hydroxylated anatase TiO2(001), with 4.7 terminal OH per nm², C atom (bonded to H, O and C) of intact adsorbed MeCHO, coverage 0.78 per nm²
functional: r2SCAN on r2SCAN+rVV10 geometries
remark: the real surface's full reconstruction is left out; at best metastable, as a reacted form is lower
ground-state Bader charge of C: 0.94 e

additional C atom in a-W4N, in one cell, at the most stable site, with nearby atoms W 2.14, W 2.14, W 2.17, W 2.26, W 2.29, W 2.42, W 2.43 Å away
functional: DFT (r2SCAN)
remark: a learned potential made the glass
C Bader charge: -1.58 e
approximate partial atomic volume of carbon: 3.0 Å3
max. displacement u_max of the host atoms (reached by W): 0.26 Å